Simulation summary

Crystal, Symmetry, Method, Result, lab value
Co2CuPtTi2Si6, Pm, MACE-MPA-0 (machine-learned potential), Voigt–Reuss–Hill shear modulus 39.64 GPa; Young's modulus (Voigt–Reuss–Hill average) 106.5 GPa; VRH Poisson's ratio 0.343; longitudinal wave velocity of the polycrystalline aggregate 5.313 km/s; aggregate shear-wave velocity VS 2.600 km/s; Debye temperature from elastic constants 351.6 K, -
L12 Cu3Al, Pm-3m, EAM (force field), Voigt–Reuss–Hill shear modulus 15.51 GPa; Young's modulus (Voigt–Reuss–Hill average) 43.88 GPa; stiffness matrix element C11 91.65 GPa; stiffness matrix element C12 82.78 GPa; stiffness matrix element C44 33.34 GPa; VRH Poisson's ratio 0.415, "Cu3Al (bcc, Im-3m): Young's modulus 81.4 GPa (polycrystal, 873 K)"
PbGeAs2O8, C2/m, SevenNet-l3i5 (machine-learned potential), Voigt–Reuss–Hill shear modulus 38.67 GPa; Young's modulus (Voigt–Reuss–Hill average) 95.39 GPa; VRH Poisson's ratio 0.233; longitudinal wave velocity of the polycrystalline aggregate 4.497 km/s; aggregate shear-wave velocity VS 2.652 km/s; Debye temperature from elastic constants 362.7 K, -
ScNi2TaO6, R3, r2SCAN meta-GGA, Voigt–Reuss–Hill shear modulus 81.87 GPa; Young's modulus (Voigt–Reuss–Hill average) 215.2 GPa; stiffness matrix element C11 302.5 GPa; stiffness matrix element C12 143.6 GPa; stiffness matrix element C13 140.6 GPa, -